Computed values

transition-state theory on PBEsol with r²SCAN+rVV10's prefactor gives isolated Pt_ad on Ag(111) (biaxial tension, ε = 3%) (remark: not checked against measurements; only a scale, as the barrier is under 3 kT) a jump rate per path along the easiest diffusion direction at 25 °C of 1.3e+11 s⁻¹, a jump rate per path along the easiest diffusion direction at 100 °C of 2.3e+11 s⁻¹, a jump rate per path along the easiest diffusion direction at 250 °C of 4.3e+11 s⁻¹ and a jump rate per path along the easiest diffusion direction at 400 °C of 6.1e+11 s⁻¹.

HSE06 + one-dimensional multiphonon theory predicts that nitrogen on the oxygen site in bixbyite In2O3 (μ_tot(q = +2) = 1 μB, μ_tot(q = +1) = 0 μB) (remark: one charge is never the lowest (negative U); the host also self-traps holes; the repulsion is overstated; depends on where the coupling is taken; such values missed their lab check badly, and real capture can be far faster) has a hole-capture cross section of the +1 charge state at room temperature, direct multiphonon process of 4e-21 cm², a hole-capture cross section of the +1 charge state at 150 K, direct multiphonon process of 7.1e-23 cm², a hole-capture cross section of the +1 charge state at 450 K, direct multiphonon process of 2.6e-20 cm², a nonradiative hole capture coefficient at room temperature, direct multiphonon emission, for a centre initially in charge state +1 of 2.1e-14 cm³/s and an E_a(σ_p) near 300 K, q = +1 before capture of 0.13 eV.